DFT results

## intermetallic Sc8Ru2Zn in #44
r²SCAN results
nearest neighbours (Sc–Ru): 2.55 Å
nearest neighbours (Sc–Zn): 2.66 Å